HSE06 predicts that Os on Ga's site in wurtzite GaN in P63mc (charge +2, spin 1/2, about Cs symmetry, nucleus: Ga with 4 N at 1.91 to 2.06 Å, 3.17 Å from the atom with the most spin, mean of 2 alike) has a ⁶⁹Ga quadrupolar coupling constant CQ of 36.8 MHz, an asymmetry of the EFG tensor of 0.25, a site spin magnetisation (Voronoi-cell integration) of 0.012 electrons, an atomic s spin population ρs (PAW sphere) of 0.003 electrons, an atomic p spin population ρp (PAW sphere) of 0.009 electrons and a d-orbital spin population in the atom's PAW sphere of 0.002 electrons.